Calculated properties

Formula & Symmetry & Case & Theory & Remark & Spacing of the Rh-Rh neighbours stretched most by the load at 0% strain in tension [Å] & Spacing of the Rh-Rh neighbours stretched most by the load at 1% strain in tension [Å] & Spacing of the Rh-Rh neighbours stretched most by the load at 2.5% strain in tension [Å] & Spacing of the Rh-Rh neighbours stretched most by the load at 5% strain in tension [Å] & Spacing of the Rh-Rh neighbours stretched most by the load at 7.5% strain in tension [Å] \\
\hline
cubic Rh & Fm-3m, No. 225 & under [111] uniaxial tensile stress & r²SCAN & run without spin, though a magnetic state lies lower at the highest stress & 2.687 & 2.703 & 2.728 & 2.770 & 2.812 \\